DFT results

α-AlF3(01-12) at its fivefold site, reaction Al(NMe3)2* + 3 F* → Al vacancy + AlF3(NMe3)2(g) at a top Al atom (originally bonded to 5 F), 1.92 nm² cell by ωB97M-V//r²SCAN+rVV10 (remark: not checked against measurements; a state may be metastable) → desorption energy (E_des) of the etch product 3.01 eV
fluorinated α-Al2O3 (0001) surface with an F coverage of 10.2 nm⁻², reaction Al(PMe3)* + 3 F* → Al vacancy + AlF3(PMe3)(g) at a top Al atom (originally bonded to 3 F and 3 O), for a reconstructed variant of the surface, lateral cell area 1.37 nm² by ωB97M-V//r²SCAN+rVV10 (remark: not checked against measurements; a state may be metastable; the starting site has a lower form; the surface has many rebuilt forms, and lower ones may exist) → desorption energy (E_des) of the etch product 5.17 eV
chlorinated m-HfO2(-111) with 9.2 Cl/nm², reaction Hf(HCOO)2* + 2 Cl* → Hf vacancy + HfCl2(HCOO)2(g) at a top Hf atom (originally bonded to 4 O and 3 Cl), periodic surface cell, 1.31 nm² in area by rev-vdW-DF2//r²SCAN+rVV10 (remark: not checked against measurements; includes the strain of a crowded layer; may include a rearrangement of the surface) → desorption energy (E_des) of the etch product 2.64 eV
CuCl2(001) slab, reaction Cu(OCH3)* + Cl* → Cu vacancy + CuCl(OCH3)(g) at a top Cu atom (originally bonded to 4 Cl), periodic surface cell, 1.67 nm² in area by HSE06-D3(BJ)//r²SCAN+rVV10 (remark: not checked against measurements; a lower magnetic state may exist; its electronic state is in doubt) → desorption energy (E_des) of the etch product 3.97 eV
fluorinated β-Ga2O3(010), θ(F) = 11.6 nm⁻², reaction Ga(HCOO)2* + F* → Ga vacancy + GaF(HCOO)2(g) at a top Ga atom (originally bonded to 3 F and 2 O), periodic surface cell, 1.37 nm² in area by RPBE//r²SCAN+rVV10 (remark: not checked against measurements; the surface is metastable, as it has a lower form) → desorption energy (E_des) of the etch product 2.39 eV
β-ZrF4(100), reaction Zr(OCH3)* + 3 F* → Zr vacancy + ZrF3(OCH3)(g) at a top Zr atom (originally bonded to 6 F), 1.54 nm² cell by HSE06-D3(BJ)//r²SCAN+rVV10 (remark: not checked against measurements) → desorption energy (E_des) of the etch product 3.52 eV
amorphous HfOF2, reaction Hf(CH3)4* → Hf vacancy + Hf(CH3)4(g) at a top Hf atom (originally bonded to 6 F), 1.39 nm² cell by RPBE//r²SCAN+rVV10 (remark: not checked against measurements; one site of one small amorphous model) → desorption energy (E_des) of the etch product -0.62 eV
clean (10-10)-oriented slab of wurtzite ZnO, reaction ZnCl2(THF)* + 2 H* (on O) → Zn vacancy holding 2 H + ZnCl2(THF)(g) at a top Zn atom (originally bonded to 3 O), periodic surface cell, 1.34 nm² in area by HSE06-D3(BJ)//r²SCAN+rVV10 (remark: not checked against measurements; a state may be metastable) → desorption energy (E_des) of the etch product 3.24 eV
MgCl2(10-14) slab, reaction Mg(CH3CN)* + 2 Cl* → Mg vacancy + MgCl2(CH3CN)(g) at a top Mg atom (originally bonded to 5 Cl), periodic surface cell, 1.56 nm² in area by rev-vdW-DF2//r²SCAN+rVV10 (remark: not checked against measurements) → desorption energy (E_des) of the etch product 2.88 eV
non-crystalline HfF4, reaction Hf(CH3)2* + 2 F* → Hf vacancy + HfF2(CH3)2(g) at a top Hf atom (originally bonded to 6 F), periodic surface cell, 1.39 nm² in area by rev-vdW-DF2//r²SCAN+rVV10 (remark: not checked against measurements; one site of one small amorphous model) → desorption energy (E_des) of the etch product 2.17 eV
LaCl3(10-10) slab, reaction La(py)* + 3 Cl* → La vacancy + LaCl3(py)(g) (py = pyridine) at a top La atom (originally bonded to 8 Cl), periodic surface cell, 1.96 nm² in area by r²SCAN+rVV10 (remark: not checked against measurements) → desorption energy (E_des) of the etch product 4.84 eV
exposed (100) plane of delta-phase ZnCl2, reaction Zn(CH3)2* → Zn vacancy + Zn(CH3)2(g) at a top Zn atom (originally bonded to 4 Cl), periodic surface cell, 1.82 nm² in area by ωB97M-V//r²SCAN+rVV10 (remark: not checked against measurements; a state may be metastable) → desorption energy (E_des) of the etch product 1.18 eV